First-principles data

Calculations on the reaction Al(hfac)3* → Al vacancy + Al(hfac)3(g) at a top Al atom (originally bonded to 5 F) on 5-fold site of α-AlF3(01-12) (1.92 nm² cell) with HSE06-D3(BJ)//r2SCAN+rVV10 (remark: not checked against measurements; a state may be metastable) yield an energy required for desorption of the etch product of 2.35 eV.
With ωB97M-V//r2SCAN+rVV10, we obtain for the reaction Al(NMe2)* + 2 F* → Al vacancy + AlF2(NMe2)(g) at a top Al atom (originally bonded to 3 O and 3 F) on α-Al2O3(0001) slab with a fluorinated surface holding 15.3 F per nm² (1.37 nm² cell) (remark: not checked against measurements) an energy required for desorption of the etch product of 3.67 eV.
Calculations on the reaction Hf(Me2amd)* + 3 F* → Hf vacancy + HfF3(Me2amd)(g) (Me2amd = N,N'-dimethylacetamidinate) at a top Hf atom (originally bonded to already come out onto the surface, 6.3 Å from its site, and has 6 F) on m-HfO2(-111) fluorinated to 18.3 F per nm² (in a rebuilt form of the surface, 1.31 nm² cell) with RPBE//r2SCAN+rVV10 (remark: not checked against measurements; the surface has many rebuilt forms, and lower ones may exist; the surface is metastable, as it has a lower form) yield an energy required for desorption of the etch product of 0.07 eV.
Calculations on the reaction Hf(NMe2)2* + 2 F* → Hf vacancy + HfF2(NMe2)2(g) at a top Hf atom (originally bonded to 6 F) on HfF4 (100) (1.52 nm² cell) with RPBE//r2SCAN+rVV10 (remark: not checked against measurements; a state may be metastable) yield an energy required for desorption of the etch product of 0.29 eV.